Calculated properties

- free-standing (111) slab of polar orthorhombic (Pca21) Hf0.5Zr0.5O2 with 5 cation layers, polar axis c, Hf and Zr in alternate planes, with 1 × (Cl⁻ added on the positive face and H⁺ added on the negative face) per 45 Å² cell: one-shot HSE06 on r2SCAN+rVV10 orbitals and geometries (remark: not checked against measurements) surface energy (mean of both faces, relative to the crystal and free HCl at 0 K) 0.9 J/m², energy relative to the bulk monoclinic (P21/c) phase and free HCl at 0 K 316.4 meV per cation, energy of the crystal that it was cut from relative to the bulk monoclinic (P21/c) phase 66.1 meV per cation, energy change from the bare film (per pair of charges put on the faces, taking up HCl, negative if favorable) -2.333 eV
- free-standing (010) slab of polar orthorhombic (Pca21) HfO2 with 2 cation layers, polar axis c, bare: r2SCAN+rVV10 (remark: not checked against measurements) surface energy (mean of both faces) 2.2 J/m², energy relative to the bulk monoclinic (P21/c) phase 1845.1 meV per cation, energy of the crystal that it was cut from relative to the bulk monoclinic (P21/c) phase 44.8 meV per cation, magnitude of the difference between its faces' vacuum levels 0.01 eV
- freestanding (-111)-oriented monoclinic ZrO2 (P21/c) thin film with a thickness of 5 cation layers, bare: PBEsol on r2SCAN+rVV10 geometries (remark: not checked against measurements) surface energy (mean of both faces) 1.1 J/m², energy relative to the bulk monoclinic (P21/c) phase 299.7 meV per cation, magnitude of the difference between its faces' vacuum levels 0.00 eV
- a free-standing (110) film of 4 cation layers cut from rutile (P42/mnm) GeO2, 2×1 cell, with 2 × (O replaced by NH) on each face per 36 Å² cell: LDA on r2SCAN+rVV10 geometries (remark: not checked against measurements) surface energy (mean of both faces, relative to the crystal and free NH3 and H2O at 0 K) 1.3 J/m², energy relative to the bulk rutile (P42/mnm) phase and free NH3 and H2O at 0 K 368.5 meV per cation, energy change from the bare film (per O replaced by NH, taking up NH3 and giving off H2O, negative if favorable) 0.048 eV
- free-standing rock-salt (Fm-3m) GaN(110) slab with 12 cation layers, bare: r2SCAN on r2SCAN+rVV10 geometries (remark: not checked against measurements; it may have no barrier to the lower form; only metastable) surface energy (mean of both faces) 1.5 J/m², energy relative to the bulk wurtzite (P63mc) phase 1121.2 meV per cation, magnitude of the difference between its faces' vacuum levels 0.00 eV
- Al3Ti (#139), (1 0 1) face, outer planes as cut: Al/Ti/Al/Al at depths of 0.0/0.9/1.8/2.6 Å, axes: 3.8 × 3.8 × 8.6 Å: optB88-vdW//rev-vdW-DF2 (remark: not checked against measurements) surface energy (at mid-range chemical potentials) 2.1 J/m²
- NiAl (#221), crystal surface cut parallel to the (4 4 -1) plane, unreconstructed, vicinal to (110), lowest-energy edge termination in PBEsol at midway chemical potentials, whose least coordinated atom is Al with 7 neighbours, with 0.5 more Al atoms per period than the crystal and its terraces would have: LDA on rescaled PBEsol geometries (remark: not checked against measurements) surface energy (chemical potentials midway between the pure elements' limits) 2.0 J/m²
- WSi2, crystal surface cut parallel to the (1 1 -1) plane, C11b structure, unreconstructed, vicinal to (110), third lowest-energy edge termination in PBEsol at midway chemical potentials, whose least coordinated atom is W with 5 neighbours, with 1 fewer Si atom per period than the crystal and its terraces would have: LDA on rescaled PBEsol geometries (remark: not checked against measurements) surface energy (chemical potentials midway between the pure elements' limits) 3.3 J/m²
- a free-standing (110) film of 9 cation layers cut from cubic (fluorite, Fm-3m) CeO2, bare: PBEsol on r2SCAN+rVV10 geometries (remark: not checked against measurements) surface energy (mean of both faces) 1.2 J/m², energy relative to the bulk cubic (fluorite, Fm-3m) phase 333.9 meV per cation, magnitude of the difference between its faces' vacuum levels 0.00 eV
- (11-20)-cut slab of B4 (wurtzite, P63mc) ZnO with 6 cationic layers and vacuum on both sides, bare: PBEsol on r2SCAN+rVV10 geometries (remark: not checked against measurements) surface energy (mean of both faces) 1.0 J/m², energy relative to the bulk wurtzite (P63mc) phase 316.9 meV per cation, magnitude of the difference between its faces' vacuum levels 0.01 eV
- free-standing rock-salt (Fm-3m) MgO(110) slab with 12 cation layers, bare: one-shot HSE06 on r2SCAN+rVV10 orbitals and geometries (remark: not checked against measurements) surface energy (mean of both faces) 2.4 J/m², energy relative to the bulk rock salt (Fm-3m) phase 310.8 meV per cation
- substrate-free alpha-Ga2O3 film (R-3c corundum) with (0001) orientation and 5 layers of cations, indexed on a 5.0 × 5.0 × 13.4 Å cell, bare: PBEsol on r2SCAN+rVV10 geometries (remark: not checked against measurements) surface energy (mean of both faces) 1.1 J/m², energy relative to the bulk β (C2/m) phase 324.5 meV per cation, energy of the crystal that it was cut from relative to the bulk β (C2/m) phase 24.7 meV per cation, magnitude of the difference between its faces' vacuum levels 0.00 eV
- (110)-cut slab of alpha-PbO2-type TiO2 (Pbcn) with 6 cationic layers and vacuum on both sides, indexed on a 4.5 × 5.5 × 4.9 Å cell, bare: r2SCAN on r2SCAN+rVV10 geometries (remark: not checked against measurements) surface energy (mean of both faces) 1.2 J/m², magnitude of the difference between its faces' vacuum levels 0.01 eV
- NbAl3 (#139), (2 1 3) face, outer planes as cut: Al/Al/Nb/Al at depths of 0.0/0.4/0.7/1.1 Å, axes: 3.8 × 3.8 × 8.6 Å: optB88-vdW//rev-vdW-DF2 (remark: not checked against measurements) surface energy (at mid-range chemical potentials) 1.8 J/m²
- Pb (Fm-3m), (223) surface, unreconstructed, vicinal to (111): LDA on rescaled PBEsol geometries (remark: not checked against measurements) surface energy 0.5 J/m² [experimental value: Pb (Fm-3m): mean surface energy 0.56 J/m² (generally measured just below the melting point)]
- HfSi (#62), (2 0 1) face, outer planes as cut: HfSi/Si/Si/HfSi at depths of 0.0/0.6/0.9/1.6 Å, axes: 6.9 × 3.8 × 5.2 Å: optB88-vdW//rev-vdW-DF2 (remark: not checked against measurements) surface energy (at mid-range chemical potentials) 2.5 J/m²
- ZrAl3 (I4/mmm), (101) surface, outer planes as cut: Al/Al/Zr/Al at depths of 0.0/0.5/1.0/1.5 Å, axes: 4.0 × 4.0 × 17.3 Å: rev-vdW-DF2 (remark: not checked against measurements) surface energy (at mid-range chemical potentials) 1.8 J/m², surface energy (Al-poor limit) 1.7 J/m², surface energy (Al-rich limit) 1.8 J/m²
- a free-standing (110) film of 6 cation layers cut from rock salt (Fm-3m) AlN, bare: LDA on r2SCAN+rVV10 geometries (remark: not checked against measurements) surface energy (mean of both faces) 3.6 J/m², energy relative to the bulk wurtzite (P63mc) phase 1040.8 meV per cation, energy of the crystal that it was cut from relative to the bulk wurtzite (P63mc) phase 188.1 meV per cation, magnitude of the difference between its faces' vacuum levels 0.00 eV
- Al (#225), (4 6 5) face, unreconstructed, vicinal to (111): RPBE on rescaled PBEsol geometries (remark: not checked against measurements) surface energy 0.8 J/m² [experimental value: Al (Fm-3m): mean surface energy 0.98 J/m² (solid-vapor surface)]
- substrate-free alpha-Al2O3 film (R-3c corundum) with (10-10) orientation and 9 layers of cations, indexed on a 4.8 × 4.8 × 13.0 Å cell, bare: r2SCAN+rVV10 (remark: not checked against measurements) surface energy (mean of both faces) 2.7 J/m², energy relative to the bulk α (corundum, R-3c) phase 568.1 meV per cation, magnitude of the difference between its faces' vacuum levels 0.00 eV
- Ru (#194), (30-32) face, unreconstructed, terrace ending in a close pair of planes, vicinal to (10-11), second lowest-energy edge termination in PBEsol, whose least coordinated atom is Ru with 6 neighbours: PBEsol (remark: not checked against measurements) surface energy 3.7 J/m²